Calculated properties

With r2SCAN meta-GGA, we obtain for RuTiZr (Imma) a DOS at EF of 1.01 per eV per atom.
Calculations on PdRh5Ta6 (Immm) with r2SCAN meta-GGA yield an unscreened plasma energy of the conduction electrons of 6.38 eV, a minimum principal-axis bare plasma energy ħω_p,min of 6.20 eV, a lowest plasmon frequency of 23.09 eV, a percentage of solar radiation absorbed by an opaque slab of 35 %, a visible transmittance T_vis at a film thickness of 10 nm of 15 % and a hyperbolic window width of 0.00 eV.